Relaxed structures from a DFT study of atomic H adsorbed on Al/Ir-terminated IrAl(110) precovered with 5.9 Al(CH3) per nm²

They can include metastable forms and reference structures, such as a clean host or a free molecule. Learned potentials proposed many of the starting structures, and made any amorphous part.

A slab (Al38C6H19Ir32), relaxed in rev-vdW-DF2 with the first 32 atoms held:
95
Lattice="10.4141 0 0 -3.4714 9.8185 0 0 0 25" pbc="T T F"
Ir 0.868 1.227 6
Al 3.471 1.227 6
Ir 6.075 1.227 6
Al 8.678 1.227 6
Al 0 3.682 6
Ir 2.603 3.682 6
Al 5.207 3.682 6
Ir 7.81 3.682 6
Ir -0.868 6.136 6
Al 1.736 6.136 6
Ir 4.339 6.136 6
Al 6.943 6.136 6
Al -1.736 8.591 6
Ir 0.868 8.591 6
Al 3.471 8.591 6
Ir 6.075 8.591 6
Al 0 0 8.126
Ir 2.603 0 8.126
Al 5.207 0 8.126
Ir 7.81 0 8.126
Ir -0.868 2.455 8.126
Al 1.736 2.455 8.126
Ir 4.339 2.455 8.126
Al 6.943 2.455 8.126
Al -1.736 4.909 8.126
Ir 0.868 4.909 8.126
Al 3.471 4.909 8.126
Ir 6.075 4.909 8.126
Ir -2.603 7.364 8.126
Al 0 7.364 8.126
Ir 2.603 7.364 8.126
Al 5.207 7.364 8.126
Al 3.469 1.234 10.243
Al 8.682 1.224 10.245
Al 0 3.687 10.246
Al 5.201 3.683 10.246
Al 1.738 6.13 10.246
Al 6.949 6.132 10.245
Al -1.728 8.586 10.242
Ir 0.847 8.607 10.248
Al 3.475 8.589 10.246
Ir 0.894 1.208 10.25
Ir 6.069 1.228 10.27
Ir 2.619 3.675 10.261
Ir 7.79 3.702 10.252
Ir -0.892 6.15 10.256
Ir 4.364 6.112 10.255
Ir 6.088 8.585 10.275
Al 6.973 2.44 12.345
Ir 9.52 2.402 12.337
Ir 2.641 7.405 12.338
Al 5.191 7.368 12.347
Al 1.651 2.502 12.388
Al -1.669 4.843 12.446
Ir 0.886 4.897 12.373
Al 0.101 7.308 12.371
Al -3.455 9.812 12.386
Al 1.733 9.814 12.385
Ir 2.61 0.002 12.476
Ir 4.329 2.463 12.482
Ir 6.079 4.905 12.481
Al 3.416 4.958 12.471
Ir -2.563 7.338 12.482
Ir 4.345 9.813 12.499
H 0.605 5.097 13.96
Al 8.815 1.325 14.366
Al 3.252 1.379 14.401
Al 5.384 3.551 14.402
Al 6.783 6.258 14.399
Al -1.5 8.439 14.398
Al 3.344 8.486 14.366
C 9.077 1.293 16.316
C 2.789 1.693 16.29
C 5.8 3.242 16.305
C 6.374 6.564 16.305
C -1.039 8.13 16.288
C 3.082 8.506 16.316
H 1.79 1.287 16.509
H 5.755 2.167 16.541
H 2.76 2.776 16.488
H -1.007 7.048 16.492
H 6.416 7.638 16.541
H -0.041 8.54 16.509
H 9.676 0.412 16.605
H 9.625 2.19 16.644
H 6.812 3.599 16.551
H 5.364 6.202 16.554
H 2.527 7.609 16.636
H 2.487 9.389 16.61
H 8.133 1.24 16.879
H 4.024 8.549 16.882
H 3.496 1.242 17.003
H 5.096 3.754 16.979
H 7.082 6.054 16.976
H -1.747 8.583 16.998

A slab (Al38C6H19Ir32), relaxed in rev-vdW-DF2 with the first 32 atoms held:
95
Lattice="10.4141 0 0 -3.4714 9.8185 0 0 0 25" pbc="T T F"
Ir 0.868 1.227 6
Al 3.471 1.227 6
Ir 6.075 1.227 6
Al 8.678 1.227 6
Al 0 3.682 6
Ir 2.603 3.682 6
Al 5.207 3.682 6
Ir 7.81 3.682 6
Ir -0.868 6.136 6
Al 1.736 6.136 6
Ir 4.339 6.136 6
Al 6.943 6.136 6
Al -1.736 8.591 6
Ir 0.868 8.591 6
Al 3.471 8.591 6
Ir 6.075 8.591 6
Al 0 0 8.126
Ir 2.603 0 8.126
Al 5.207 0 8.126
Ir 7.81 0 8.126
Ir -0.868 2.455 8.126
Al 1.736 2.455 8.126
Ir 4.339 2.455 8.126
Al 6.943 2.455 8.126
Al -1.736 4.909 8.126
Ir 0.868 4.909 8.126
Al 3.471 4.909 8.126
Ir 6.075 4.909 8.126
Ir -2.603 7.364 8.126
Al 0 7.364 8.126
Ir 2.603 7.364 8.126
Al 5.207 7.364 8.126
Al 3.471 1.232 10.229
Al 5.202 3.675 10.247
Al 1.741 6.138 10.224
Al -1.73 8.592 10.242
Ir 0.873 8.595 10.219
Al 3.478 8.589 10.235
Ir 0.841 1.25 10.26
Ir 6.102 1.204 10.254
Al 8.681 1.22 10.254
Al -0.001 3.686 10.253
Ir 2.571 3.697 10.262
Ir 7.816 3.672 10.281
Ir -0.876 6.143 10.272
Ir 4.369 6.11 10.254
Al 6.948 6.129 10.261
Ir 6.084 8.583 10.283
Ir 4.369 2.488 12.333
Ir 2.642 7.404 12.31
Ir -0.885 9.775 12.329
Al 5.137 0.038 12.42
Al 1.832 2.396 12.428
Al 6.938 2.428 12.383
Ir 0.905 4.905 12.437
Al 3.45 4.944 12.438
Al 8.669 4.891 12.369
Al 5.205 7.349 12.378
Al 0.086 7.381 12.371
Al -3.442 9.804 12.376
Ir -0.846 2.455 12.516
Ir 6.071 4.9 12.509
Ir -2.572 7.335 12.511
Ir 4.346 9.815 12.499
H 0.546 5.602 13.883
Al 8.734 1.144 14.43
Al 5.121 3.477 14.369
Al 0.164 3.647 14.4
Al 6.887 6.171 14.433
Al 3.288 8.458 14.355
Al -1.542 8.71 14.364
C 5.079 3.188 16.315
C 0.345 3.959 16.331
C 3.004 8.327 16.296
C -1.264 8.822 16.307
C 8.922 1.009 16.386
C 6.714 6.297 16.39
H 4.765 2.15 16.511
H 0.764 4.964 16.501
H 2.137 7.672 16.48
H -0.413 9.493 16.504
H 9.906 1.361 16.729
H 5.756 5.885 16.738
H 6.784 7.341 16.732
H 5.323 9.789 16.725
H 1.036 3.233 16.79
H 6.05 3.355 16.806
H 4.346 3.852 16.803
H -1.042 7.844 16.764
H 3.87 7.882 16.813
H -2.142 9.236 16.829
H 2.802 9.301 16.768
H 8.159 1.615 16.902
H -0.61 3.885 16.872
H 7.516 5.736 16.899

A slab (Al38C6H19Ir32), relaxed in rev-vdW-DF2 with the first 32 atoms held:
95
Lattice="10.4141 0 0 -3.4714 9.8185 0 0 0 25" pbc="T T F"
Ir 0.868 1.227 6
Al 3.471 1.227 6
Ir 6.075 1.227 6
Al 8.678 1.227 6
Al 0 3.682 6
Ir 2.603 3.682 6
Al 5.207 3.682 6
Ir 7.81 3.682 6
Ir -0.868 6.136 6
Al 1.736 6.136 6
Ir 4.339 6.136 6
Al 6.943 6.136 6
Al -1.736 8.591 6
Ir 0.868 8.591 6
Al 3.471 8.591 6
Ir 6.075 8.591 6
Al 0 0 8.126
Ir 2.603 0 8.126
Al 5.207 0 8.126
Ir 7.81 0 8.126
Ir -0.868 2.455 8.126
Al 1.736 2.455 8.126
Ir 4.339 2.455 8.126
Al 6.943 2.455 8.126
Al -1.736 4.909 8.126
Ir 0.868 4.909 8.126
Al 3.471 4.909 8.126
Ir 6.075 4.909 8.126
Ir -2.603 7.364 8.126
Al 0 7.364 8.126
Ir 2.603 7.364 8.126
Al 5.207 7.364 8.126
Al 8.677 1.224 10.242
Al 5.21 3.688 10.241
Al 1.738 6.139 10.242
Ir 4.356 6.138 10.239
Al 6.945 6.135 10.223
Al -1.74 8.586 10.241
Al 3.467 8.594 10.225
Ir 6.079 8.575 10.239
Ir 0.871 1.226 10.284
Al 3.471 1.227 10.257
Ir 6.044 1.244 10.26
Al 0.005 3.679 10.262
Ir 2.605 3.679 10.284
Ir 7.831 3.676 10.266
Ir -0.855 6.119 10.266
Ir 0.842 8.614 10.26
Ir 7.833 0.034 12.333
Ir 2.579 7.331 12.333
Al 1.75 2.445 12.386
Al 6.945 2.458 12.373
Al 3.485 4.939 12.371
Ir 6.076 4.906 12.395
Al 8.673 4.913 12.415
Ir -2.6 7.364 12.395
Al -0.002 7.36 12.373
Al 5.135 7.415 12.436
Al 1.814 9.763 12.423
Al 6.919 9.796 12.371
Ir -0.86 2.457 12.512
Ir 4.348 2.453 12.508
Ir 0.868 4.901 12.512
Ir -0.863 9.81 12.508
H 6.714 6.298 13.425
Al 3.588 1.145 14.434
Al 8.518 1.083 14.365
Al 0.094 3.615 14.441
Al 5.259 3.83 14.382
Al 1.819 6.335 14.365
Al -1.857 8.493 14.382
C 8.267 0.961 16.313
C 5.303 4.144 16.322
C 1.853 6.608 16.313
C -2.137 8.347 16.322
C 3.827 0.974 16.38
C 0.351 3.434 16.385
H 7.361 0.367 16.516
H 5.56 5.2 16.506
H 2.127 7.656 16.519
H 7.373 7.743 16.508
H 4.798 1.382 16.698
H 0.286 2.383 16.702
H 1.331 3.828 16.696
H 0.311 9.739 16.693
H 9.112 0.442 16.794
H 8.159 1.939 16.806
H 6.075 3.527 16.811
H 4.348 3.928 16.823
H 2.614 5.971 16.794
H 0.891 6.397 16.804
H -1.292 7.837 16.813
H -2.263 9.32 16.82
H 3.044 1.516 16.937
H -0.416 3.992 16.949

A slab (Al38C6H19Ir32), relaxed in rev-vdW-DF2 with the first 32 atoms held:
95
Lattice="10.4141 0 0 -3.4714 9.8185 0 0 0 25" pbc="T T F"
Ir 0.868 1.227 6
Al 3.471 1.227 6
Ir 6.075 1.227 6
Al 8.678 1.227 6
Al 0 3.682 6
Ir 2.603 3.682 6
Al 5.207 3.682 6
Ir 7.81 3.682 6
Ir -0.868 6.136 6
Al 1.736 6.136 6
Ir 4.339 6.136 6
Al 6.943 6.136 6
Al -1.736 8.591 6
Ir 0.868 8.591 6
Al 3.471 8.591 6
Ir 6.075 8.591 6
Al 0 0 8.126
Ir 2.603 0 8.126
Al 5.207 0 8.126
Ir 7.81 0 8.126
Ir -0.868 2.455 8.126
Al 1.736 2.455 8.126
Ir 4.339 2.455 8.126
Al 6.943 2.455 8.126
Al -1.736 4.909 8.126
Ir 0.868 4.909 8.126
Al 3.471 4.909 8.126
Ir 6.075 4.909 8.126
Ir -2.603 7.364 8.126
Al 0 7.364 8.126
Ir 2.603 7.364 8.126
Al 5.207 7.364 8.126
Al 8.676 1.23 10.22
Al -0.002 3.678 10.245
Al 5.205 3.689 10.243
Ir 7.822 3.677 10.241
Al 6.943 6.134 10.229
Al -1.733 8.582 10.239
Al 3.474 8.596 10.243
Ir 6.064 8.596 10.235
Ir 0.884 1.214 10.261
Al 3.472 1.229 10.261
Ir 6.059 1.242 10.264
Ir 2.599 3.682 10.286
Ir -0.844 6.11 10.262
Al 1.734 6.137 10.254
Ir 4.313 6.162 10.26
Ir 0.871 8.594 10.285
Ir 6.046 4.875 12.335
Ir -2.581 7.397 12.335
Al 5.225 0.012 12.382
Al 1.73 2.439 12.388
Ir -0.87 2.479 12.395
Al 6.958 2.464 12.392
Al 3.473 4.926 12.382
Al 5.287 7.322 12.428
Al -0.022 7.359 12.372
Ir 4.334 9.805 12.394
Al 6.931 9.808 12.351
Ir 2.603 0.003 12.513
Ir 4.336 2.455 12.514
Ir 0.852 4.905 12.509
Al 8.595 4.946 12.453
Ir 2.615 7.372 12.508
H 8.861 1.108 13.423
Al 3.546 1.174 14.439
Al -0.068 3.546 14.389
Al 5.288 3.883 14.369
Al 1.653 6.198 14.428
Al -1.913 8.455 14.369
Al 3.622 8.673 14.389
C -0.116 3.213 16.327
C 5.311 4.172 16.315
C -2.196 8.361 16.312
C 3.93 8.806 16.325
C 3.743 1.028 16.393
C 1.45 6.348 16.381
H -0.414 2.166 16.5
H 5.611 5.214 16.515
H 7.357 7.702 16.511
H 4.805 9.454 16.5
H 4.703 1.442 16.733
H 0.487 5.938 16.72
H 1.51 7.396 16.711
H 0.21 9.8 16.724
H 0.851 3.385 16.825
H 6.048 3.518 16.811
H -0.861 3.854 16.827
H 4.338 3.992 16.797
H 4.129 7.829 16.793
H -1.326 7.938 16.84
H -2.405 9.345 16.76
H 2.944 1.58 16.917
H 2.246 5.796 16.91
H 3.074 9.257 16.851

A slab (Al38C6H19Ir32), relaxed in rev-vdW-DF2 with the first 32 atoms held:
95
Lattice="10.4141 0 0 -3.4714 9.8185 0 0 0 25" pbc="T T F"
Ir 0.868 1.227 6
Al 3.471 1.227 6
Ir 6.075 1.227 6
Al 8.678 1.227 6
Al 0 3.682 6
Ir 2.603 3.682 6
Al 5.207 3.682 6
Ir 7.81 3.682 6
Ir -0.868 6.136 6
Al 1.736 6.136 6
Ir 4.339 6.136 6
Al 6.943 6.136 6
Al -1.736 8.591 6
Ir 0.868 8.591 6
Al 3.471 8.591 6
Ir 6.075 8.591 6
Al 0 0 8.126
Ir 2.603 0 8.126
Al 5.207 0 8.126
Ir 7.81 0 8.126
Ir -0.868 2.455 8.126
Al 1.736 2.455 8.126
Ir 4.339 2.455 8.126
Al 6.943 2.455 8.126
Al -1.736 4.909 8.126
Ir 0.868 4.909 8.126
Al 3.471 4.909 8.126
Ir 6.075 4.909 8.126
Ir -2.603 7.364 8.126
Al 0 7.364 8.126
Ir 2.603 7.364 8.126
Al 5.207 7.364 8.126
Al 3.47 1.232 10.248
Al 0.001 3.674 10.247
Al 5.2 3.683 10.241
Ir 7.786 3.7 10.247
Al 1.738 6.141 10.249
Al 6.946 6.135 10.246
Al -1.731 8.588 10.24
Al 3.483 8.593 10.237
Ir 0.901 1.215 10.254
Ir 6.045 1.242 10.254
Al 8.678 1.22 10.25
Ir 2.594 3.68 10.28
Ir -0.872 6.136 10.27
Ir 4.371 6.128 10.255
Ir 0.852 8.612 10.251
Ir 6.103 8.558 10.259
Al 10.389 0.008 12.34
Ir 9.526 2.415 12.346
Al 3.46 4.931 12.337
Ir 2.585 7.33 12.347
Ir 7.833 0.02 12.355
Al 6.945 2.445 12.381
Al -1.685 4.825 12.365
Al 0.018 7.379 12.363
Al 1.833 9.758 12.396
Ir 2.616 0.01 12.478
Ir 4.334 2.449 12.482
Al 1.672 2.454 12.47
Ir 0.876 4.879 12.485
Ir 6.078 4.918 12.478
Ir -2.586 7.343 12.483
Al 5.15 7.414 12.475
H 0.4 4.851 14.056
Al 8.647 1.238 14.319
Al 3.699 1.069 14.406
Al 5.023 3.813 14.395
Al 7.158 5.981 14.405
Al 1.848 6.291 14.358
Al -1.914 8.721 14.393
C 4.162 0.738 16.293
C 8.471 1.369 16.275
C 4.613 4.105 16.302
C 7.634 5.644 16.288
C 1.604 6.361 16.305
C -2.33 9.013 16.298
H 1.166 0.268 16.542
H 5.181 1.1 16.501
H 7.598 1.999 16.52
H 3.612 3.716 16.549
H 7.627 4.563 16.493
H 4.627 5.178 16.548
H -1.762 6.013 16.492
H 0.634 6.837 16.532
H 7.075 8.639 16.536
H 0.674 9.476 16.504
H 8.306 0.388 16.747
H 9.351 1.836 16.745
H 1.589 5.361 16.764
H 2.385 6.959 16.799
H 3.483 1.226 17.008
H 5.331 3.606 16.971
H 6.957 6.125 17.01
H -1.624 8.506 16.973

A slab (Al38C6H18Ir32), relaxed in rev-vdW-DF2 with the first 32 atoms held:
94
Lattice="10.4141 0 0 -3.4714 9.8185 0 0 0 25" pbc="T T F"
Ir 0.868 1.227 6
Al 3.471 1.227 6
Ir 6.075 1.227 6
Al 8.678 1.227 6
Al 0 3.682 6
Ir 2.603 3.682 6
Al 5.207 3.682 6
Ir 7.81 3.682 6
Ir -0.868 6.136 6
Al 1.736 6.136 6
Ir 4.339 6.136 6
Al 6.943 6.136 6
Al -1.736 8.591 6
Ir 0.868 8.591 6
Al 3.471 8.591 6
Ir 6.075 8.591 6
Al 0 0 8.126
Ir 2.603 0 8.126
Al 5.207 0 8.126
Ir 7.81 0 8.126
Ir -0.868 2.455 8.126
Al 1.736 2.455 8.126
Ir 4.339 2.455 8.126
Al 6.943 2.455 8.126
Al -1.736 4.909 8.126
Ir 0.868 4.909 8.126
Al 3.471 4.909 8.126
Ir 6.075 4.909 8.126
Ir -2.603 7.364 8.126
Al 0 7.364 8.126
Ir 2.603 7.364 8.126
Al 5.207 7.364 8.126
Al 3.47 1.229 10.236
Ir 2.603 3.682 10.227
Al 1.737 6.135 10.236
Ir 0.868 8.591 10.225
Ir 0.844 1.249 10.251
Ir 6.098 1.208 10.251
Al 8.678 1.228 10.268
Al 0.004 3.684 10.253
Al 5.204 3.68 10.253
Ir 7.811 3.682 10.276
Ir 4.363 6.115 10.251
Al 6.943 6.136 10.268
Ir -0.892 6.156 10.251
Al -1.732 8.594 10.251
Al 3.468 8.588 10.251
Ir 6.075 8.591 10.273
Ir 4.361 2.497 12.331
Ir 0.846 4.867 12.332
Ir 2.623 7.404 12.331
Ir -0.888 9.778 12.331
Al 0.021 0.006 12.376
Al 5.128 0.041 12.427
Al 1.812 2.419 12.447
Al 6.937 2.44 12.385
Al -1.73 4.924 12.385
Al 3.395 4.945 12.447
Al 0.079 7.323 12.427
Al 5.186 7.357 12.376
Ir 7.804 0.001 12.506
Ir -0.86 2.452 12.508
Ir 6.067 4.911 12.508
Ir -2.597 7.362 12.506
Al 8.749 1.173 14.431
Al 5.102 3.496 14.367
Al 0.104 3.867 14.367
Al 6.872 6.189 14.431
Al 3.285 8.461 14.366
Al -1.549 8.721 14.366
C 5.042 3.221 16.313
C 0.16 4.141 16.314
C 3.013 8.348 16.309
C -1.279 8.832 16.31
C 8.927 1.036 16.386
C 6.692 6.325 16.386
H 4.714 2.188 16.514
H 0.486 5.175 16.517
H 2.152 7.689 16.505
H -0.422 9.497 16.508
H 9.884 1.45 16.734
H 5.736 5.908 16.733
H 6.755 7.37 16.722
H 5.389 9.809 16.721
H 6.01 3.38 16.811
H 0.891 3.467 16.791
H 4.312 3.896 16.79
H -0.809 3.979 16.81
H -1.067 7.853 16.767
H 3.886 7.917 16.826
H -2.155 9.256 16.827
H 2.807 9.327 16.769
H 8.123 1.592 16.898
H 7.498 5.771 16.898
